Computed values

WSeTe, sheet; GGA-PBEsol; theoretical minimum direct band gap 1.357 eV
O2-LiCoO2 (P63mc, #186); GW (G0W0@PBE); theoretical minimum direct band gap 2.125 eV